Se replacing P at the coherent twin interface with (111) twin plane in cubic gallium phosphide (#216) (twinned by rotation, not reflection, net charge +1) was studied in r2SCAN (VASP) (remark: not checked against measurements; uncertain by about 0.005 eV from the potential step across the fault), where its dopant segregation energy at the site closest to the fault plane, taken from the side of the polar fault with the lower dopant energy, negative values meaning segregation is favored equals -0.026 eV.

an N vacancy near the interface of a SiO$_2$ layer on the polar faces of GaN (1.3 Å from the SiO$_2$/Ga-face GaN(0001) interface (interface 1), on the GaN side) was studied in TASK (remark: one site in one model; the defect moves or rebonds away from this site; includes a wider rearrangement of the stack; the same calculation in HSE06 missed its lab check), where its thermodynamic charge-state transition energy (+1/0) from the valence band top of GaN equals 2.11 eV and its thermodynamic charge-state transition energy (0/-1) from the valence band top of GaN equals 2.76 eV.

The complex formed by fluorine substituting for oxygen and phosphorus substituting for silicon (FO–PSi) in α-quartz silica (#154) (charge -1, spin 1/2, about C1 symmetry, nucleus: Si with 4 O at 1.59 to 1.63 Å, 4.38 Å from the atom with the most spin) was studied in r2SCAN on HSE06 geometries (remark: this charge is never the stable one; the isotropic part lacks core polarization), where its Si-29 contact hyperfine constant equals -37.4 MHz and its anisotropic ²⁹Si hyperfine constant b (A∥ = a + 2b) equals -1.55 MHz.

Within rev-vdW-DF2, chd adsorbed on Co(0001) (chd: 1,3-cyclohexadiene) is found to have a vibrational zero-point energy change accompanying adsorption of -0.05 eV, a q$_{Bader}$(ads) of -0.43 e, a work function shift on adsorption at 1 adsorbate per 0.85 nm² of -1.20 eV and an upper end of the adsorbate's harmonic vibrational spectrum of 3025 cm^-1.

Within r2SCAN with HSE06 band edges, a substitutional niobium atom (NbC) in cubic carbon (#227) (remark: such peaks were too low in GaN) is found to have an emission peak energy for radiative electron capture in charge state +1 of 2.12 eV.

the Σ5 (310)[001] symmetric tilt coincidence-site-lattice boundary in CsCl-type IrAl with Cl occupying the Ir site (0.85 nm² per solute atom) was studied in DFT (PBEsol) (remark: not checked against measurements), where its Rice-Wang strengthening energy per solute atom (positive = strengthening, negative = embrittling), solute left at its as-cleaved site equals -3.39 eV.

Within transition-state theory on r2SCAN+rVV10, the reaction MoO2(acac)2 → MoO(acac)2* + O* (MoO2(acac)2 = bis(acetylacetonato)dioxomolybdenum) at a full inhibitor layer of acetylacetone (enol) (bound by Hacac → C5H7O2* + ½ H2; 3.3 per nm²) on bare Mo(110) slab (cell footprint 1.54 nm², gas pressure set to 10 Pa) (remark: not checked against measurements; from a constrained structure, not a true saddle; the inhibitors move aside, over an unknown barrier; the product can fall back, so it assumes a further step that takes 1 s; the top may be a constrained point on the way into the layer; with estimated vibrations) is found to have a log10 of the net turnover frequency in s⁻¹ at 150 °C, neglecting competing reactions of -9.7, a log10 of the net turnover frequency in s⁻¹ at 250 °C, neglecting competing reactions of -11.4 and a log10 of the net turnover frequency in s⁻¹ at 350 °C, neglecting competing reactions of -12.6.

Within r2SCAN ΔSCF, a vacancy of Mg next to a vacancy of O in MgO (Fm-3m) (charge 0, atom: Mg with 6 O at 1.98 to 2.12 Å, 4.2 Å from the defect) (remark: such values missed their lab check, which had only other elements; the frozen core may make Mg's shifts 10 to 20% too large) is found to have a Mg 2p core-electron binding energy shift (ΔCEBE) relative to the pristine lattice of -0.45 eV, an initial-state component of the magnesium 2p XPS chemical shift, referenced to the defect-free host of -0.44 eV and a core-hole screening component of the magnesium 2p XPS chemical shift vs. the defect-free crystal of -0.01 eV.

Within CCSD(T)//ωB97X-D3(BJ), gas-phase GeBr$_2$ fragmenting into GeBr and atomic bromine (remark: not checked against measurements) is found to have a BDE(0 K) of 3.36 eV.

An O atom (bonded to 1 In and 2 Ga at 1.84 to 2.42 Å) in low-density amorphous InGaZnO$_4$ (4.75 g/cm³) (quenched structure 1, no defects) was studied in r2SCAN with semicore states (remark: such values missed their lab check; a learned potential made the glass), where its ¹⁷O quadrupolar coupling constant C_Q equals 4.90 MHz.

gaseous B(CH2tBu)Cl2 (name: dichloro(neopentyl)borane) was studied in ωB97M-V//ωB97X-D3(BJ), where its ionization energy without geometry relaxation equals 10.71 eV and its adiabatic ionization energy equals 9.87 eV.

In the lab, Si (Fd-3m) shows a defect level below the conduction band of 0.22 eV (for Ta, acceptor). Within DD-r2SCAN, a substitutional tantalum atom (TaSi) in silicon (N↑ − N↓ equivalent to 1 μB at q = 0 and 2 μB at q = -1) is found to have a (0/−) defect level above the top of the valence band of 0.72 eV and a (0/−) defect level below the bottom of the conduction band of 0.42 eV.

Within harmonic transition-state theory on RPBE//rev-vdW-DF2, the reaction CCHC(C)CHCCHC* → CHCCHC(C)CHC* + C* on Ru(10-11) is found to have a log10 k$_{fwd}$ (s⁻¹) at 200 °C of 0.1, a log10 k$_{fwd}$ (s⁻¹) at 300 °C of 2.4, a log10 k$_{fwd}$ (s⁻¹) at 400 °C of 4.1 and a log10 of the site-normalized backward rate constant in s⁻¹ at unit coverages, 300 °C of 0.5.

polar orthorhombic (Pca21) ZrO2 with Ti on 3.12% of the cation sites (stress-free, one quasi-random Zr31TiO64 cell, uniform polarization reversal through the tetragonal structure) was studied in r2SCAN+rVV10 (remark: not checked against measurements), where its energy barrier for polarization reversal equals 37.3 meV per formula unit, its energy offset of the reversed-polarization state from the starting state, without dopant migration equals 0.0 meV per formula unit and its ferroelectric polarization P$_s$ along c, half of the total reversal 2P_s equals 53.2 μC/cm².

an interstitial H$_2$ molecule in amorphous In-Ga-Zn oxide (In:Ga:Zn = 4:1:1) (average over void-adjacent sites, E$_F$ = E$_C$, referenced to gas-phase H$_2$) was studied in r2SCAN meta-GGA (remark: a learned potential made the glass; not checked against measurements), where its E$_{form}$ (molecular H$_2$, charge 0) equals 0.16 eV.

the gas-phase reaction AlCl2(NHMe) → AlHCl2 + HN=CH2 was studied in r2SCAN-D4//PBE0-D3(BJ) (remark: not checked against measurements), where its enthalpy of reaction at 298 K equals 206.6 kJ/mol.

a Si dangling bond back-bonded to three Si atoms near the Al$_2$O$_3$/Si(001) interface (0.5 Å into the Si from interface 2, the lower (001) face of Si against Al2O3, total charge +1, reaction: Si-H + H in a bond of the channel → bare Si + H2) was studied in HISS + transition-state theory with a kT/h prefactor (remark: one path at one site in one model; the same calculation in HSE06 missed its lab check), where its log10 of the ZPE-corrected forward rate constant in s⁻¹ at 125 °C equals 1.6, its log10 of the ZPE-corrected forward rate constant in s⁻¹ at 400 °C equals 6.4, its common logarithm of the zero-point-corrected back-reaction rate in s⁻¹ at 125 °C equals 5.9 and its common logarithm of the zero-point-corrected back-reaction rate in s⁻¹ at 400 °C equals 9.0.

Within ωB97M-V/SMD//B3LYP-D4 with no outer waters and a literature proton hydration energy, the aqueous half-reaction [Fe(OH)4]⁻ + e⁻ ⇌ [Fe(OH)4]²⁻ (remark: this method missed its lab check; the method's mean absolute error on like measurements is 0.49 V) is found to have a standard-state reduction potential referenced to SHE of -0.85 V.

tetragonal tungsten disilicide (#139) (C11b-type, sheared along [100] on the (010) plane, remaining stresses relaxed to zero) was studied in r2SCAN meta-GGA (remark: past the first instability in r2SCAN), where its ε$_⊥$ (normal to the slip plane) at shear strain γ = 17.5% equals 2.8 %, its ε$_⊥$ (normal to the slip plane) at shear strain γ = 21% equals 4.1 %, its ε$_⊥$ (normal to the slip plane) at shear strain γ = 24.5% equals 5.6 %, its ε$_⊥$ (normal to the slip plane) at shear strain γ = 28% equals 7.4 %, its ε$_⊥$ (normal to the slip plane) at shear strain γ = 29.8% equals 8.4 % and its ε$_⊥$ (normal to the slip plane) at shear strain γ = 31.5% equals 10.3 %.

An O atom (bonded to C, and to Si of the surface; O-C 1.28 Å, O-surface Si 1.82 Å) of intact adsorbed W(CO)6 on bare CoSi2(111), ending in a Si-Co-Si trilayer (coverage 0.91 per nm²) was studied in PBEsol ΔSCF on r2SCAN+rVV10 geometries (remark: its lab check passed, but had no case like this; partly dissociated, with a bond stretched by over 18%; at best metastable, as a reacted form is lower), where its BE(O 1s) relative to the Fermi edge with single-line experimental calibration equals 532.21 eV.

gaseous WBr5 (name: tungsten pentabromide) was studied in binary-encounter-Bethe (BEB) theory on Hartree-Fock orbitals with an ωB97M-V threshold (remark: not checked against measurements; its ionization threshold is unsure; Hartree-Fock's electronic state may differ from DFT's), where its 10 eV total electron ionisation (EI) cross-section equals 0.298 Å², its 12 eV total electron ionisation (EI) cross-section equals 1.18 Å², its 15 eV total electron ionisation (EI) cross-section equals 4.34 Å², its 20 eV total electron ionisation (EI) cross-section equals 10.5 Å², its 30 eV total electron ionisation (EI) cross-section equals 17.7 Å² and its 50 eV total electron ionisation (EI) cross-section equals 22.7 Å².

a 4-layer stack of WSe2 in AbA CaC BcB CbC stacking (sites lettered from the bottom, anions in capitals) was studied in DFT-LDA (remark: not checked against measurements), where its valence band edge E$_v$ relative to the vacuum above the top surface equals -5.032 eV and its conduction-band minimum (CBM) measured from the upper-surface vacuum level equals -4.046 eV.

Within optB88-vdW//r2SCAN+rVV10, the reaction O-H* + hexyne → O-(hexyne·H)* (hexyne = 3-hexyne) on wurtzite-structure (B4) CoO(0001) with 5.7 bridging OH per nm², standing in for the native oxide of cobalt (1.40 nm² supercell) (remark: r2SCAN+rVV10 missed its lab check on barriers; a lower path may exist; this method nearly closes the oxide's gap) is found to have a reaction barrier from the adsorbed state of 0.45 eV and a transition-state energy relative to the separated reactants of -0.30 eV.

the gas-phase reaction SiBrI3 → SiBrI2 + I was studied in r2SCAN+rVV10//PBE0-D3(BJ), where its enthalpy of reaction at 298 K equals 260.3 kJ/mol.